Crystal & Symmetry & Theory & Result \\
\hline
Sn$_3$Au$_4$AgCa$_2$ & P$\bar{4}$m2, tetragonal & r²SCAN & width of hyperbolic range 0.00 eV; mean interband ε2 from 800 to 2500 nm 29 \\
Al$_2$LaCa & Amm2, orthorhombic & r²SCAN & formation energy -0.3 eV/atom \\
CdCs$_2$Cl$_3$F & Immm, orthorhombic & r2SCAN+rVV10 & electron density of states mass 0.49 m_e; effective density of conduction states at 300 K 8.7e+18 per cm³; distance to the next conduction band 2.02 eV; hole mass 2.6 m_e; hole density of states mass 6.0 m_e; effective density of valence states at 300 K 3.7e+20 per cm³ \\
La2MgAu3Sn4 & P-4m2 & r²SCAN & computed band gap 0.0 eV \\
SrP$_2$S$_6$ & C2/c, monoclinic & r2SCAN+rVV10 & mean Bader charge (Sr) 1.60 e; mean Bader charge (P) 1.68 e; mean Bader charge (S) -0.83 e \\
C$_{10}$H$_{40}$Mn$_2$N$_{10}$S$_6$Sn$_2$ & P$\bar{1}$, triclinic & HSE & computed band gap 3.2 eV \\
MgAg$_3$Rb$_3$Br$_8$ & R$\bar{3}$m, rhombohedral & r2SCAN+rVV10 & formation energy -1.3 eV/atom \\
TeF$_4$ (tellurium tetrafluoride) & P2$_1$2$_1$2$_1$, orthorhombic & r2SCAN+rVV10 & hole mass (along b) 1.2 m_e; hole mass (along a) 3.4 m_e; hole mass (along c) 3.5 m_e \\
Ga$_3$Cu$_2$Mg$_2$ & C2/m, monoclinic & r²SCAN & states at the Fermi level per eV per atom of its element (Cu 3d) 0.071; states at the Fermi level per eV per atom of its element (Ga 4s) 0.064; states at the Fermi level per eV per atom of its element (Ga 4p) 0.30 \\
C$_8$H$_6$Mn$_2$O$_6$S$_3$ & P2$_1$/m, monoclinic & r2SCAN+rVV10 & volume 14 Å³/atom \\
Cm4Rh3Cu & Pmm2 & r²SCAN & states at Fermi level with spin-orbit coupling 0.62 per eV per atom \\
In$_2$Zn$_3$F$_8$ & C2/m, monoclinic & r2SCAN+rVV10 shifted to the HSE06 gap & onset of direct absorption at 1 per μm 3.74 eV; computed onset above band gap 0.29 eV; onset of direct absorption at 10 per μm 4.07 eV; direct absorption at 589 nm 0.00 per μm; efficiency of an ideal solar cell 0.5 μm thick by direct absorption 0.4 % \\